Computed values

When La4Bi2O [Cmcm] (no spin) is calculated with r2SCAN+rVV10, the energy of formation is -1.6 eV per atom. We ran DFT (r2SCAN) on Na2ZnSiS4 [I-4] and found that its density is 2.53 g/cm³, its energy above competing phases is 17 meV/atom and its cohesive energy is 3.63 eV/atom. We ran DFT (r2SCAN) on the (0001) surface of Co2GaGe2 [P-3m1] (no spin) and found that its work function is 4.8 eV. We ran DFT (r2SCAN) on the (010) surface of Ca2LaAg3 [Cmmm] (remark: on (010), N next to Ca, H to Ag and Ca) and found that its barrier to splitting adsorbed NH3 in r2SCAN is 0.99 eV, its barrier to splitting gaseous NH3 in r2SCAN is 0.22 eV and its transition-state energy for splitting NH3 in r2SCAN is 0.221 eV. When zinc dissolved at low concentration in Ti2SiC MAX phase is calculated with DFT (r2SCAN), the heat of solution of Zn on Si's site is 0.17 eV, the heat of solution of Zn on Si's site at saturation is 0.17 eV and the change of volume by one atom of Zn on Si's site is 3.5 Å³. We ran r2SCAN+rVV10 on Cd3Te2S [Imm2] and found that its net moment is 0.0 μB per atom. We ran DFT (r2SCAN) on NbNi4 [I4/m] and found that its density is 9.26 g/cm³, its energy above competing phases is 54 meV/atom, its cohesive energy is 5.18 eV/atom and its states at Fermi level is 1.13 per eV per atom. We ran r2SCAN+rVV10 on the (110) surface of Mg5Pd3 [I4/mcm] (remark: perhaps lowered by a distortion) and found that its surface energy is 1.1 J/m². We ran DFT (r2SCAN) on the (0001) surface plane of Ca9Ge5 [P63/m] (remark: on (0001), C next to Ca, H to Ge) and found that its energy of CH4's fragments side by side in r2SCAN is 0.17 eV. We ran r2SCAN+rVV10 on Cd3In2S6 [P3m1] and found that its volume is 24 Å³ per atom. When the (110) surface of Fe8Co2Ga [C2/m] is calculated with DFT (r2SCAN), the work function is 3.8 eV. We ran the study of doping limits (r2SCAN, against HSE06's band edges) on Pb5Hf2Ti3O15 [Pmm2] and found that its n-type doping limit below the conduction-band bottom is 0.95 eV and its p-type doping limit above the valence-band top is 0.70 eV. We ran HSE06 with spin-orbit coupling where it matters, at 300 K on β-Si3N4 [P63/m] and found that its density-of-states mass of the electrons in HSE06 is 0.73 mₑ. When CaZr3N4 [Pm-3m] is calculated with DFT (r2SCAN), the net moment is 0.0 μB per atom. When LaRhCu [Imma] is calculated with revTPSS, the volume is 18 Å³ per atom. When YGa2 [P6/mmm] is calculated with DFT (r2SCAN), the density is 6.07 g/cm³, the energy above competing phases is -63 meV/atom, the cohesive energy is 4.04 eV/atom and the states at Fermi level is 0.36 per eV per atom.